First-principles data

* trigonal Ba<sub>2</sub>SrS<sub>3</sub> [P-3m1]: MACE-MPA-0 (machine-learned potential) C44 31.96 GPa, isotropic Poisson ratio (VRH) 0.245, polycrystalline longitudinal sound velocity 4.484 km s⁻¹, polycrystalline transverse sound velocity 2.606 km s⁻¹, Debye temperature from elastic constants 271.8 K
* trigonal ordered CdS<sub>0.375</sub>Se<sub>0.125</sub>Te<sub>0.5</sub> [P3m1]: Stillinger-Weber (force field) C44 24.74 GPa, isotropic Poisson ratio (VRH) 0.275, polycrystalline longitudinal sound velocity 3.854 km s⁻¹, polycrystalline transverse sound velocity 2.148 km s⁻¹, Debye temperature from elastic constants 230.4 K
* trigonal Hg<sub>3</sub>Se<sub>2</sub>Te [P3m1]: PET-OMat-S (machine-learned potential) C44 11.52 GPa, isotropic Poisson ratio (VRH) 0.338, polycrystalline longitudinal sound velocity 2.724 km s⁻¹, polycrystalline transverse sound velocity 1.347 km s⁻¹, Debye temperature from elastic constants 140.6 K
* tetragonal LaRhSi [P4/nmm]: SevenNet-0 (machine-learned potential) C44 14.87 GPa, isotropic Poisson ratio (VRH) 0.355, polycrystalline longitudinal sound velocity 3.491 km s⁻¹, polycrystalline transverse sound velocity 1.653 km s⁻¹, Debye temperature from elastic constants 200.2 K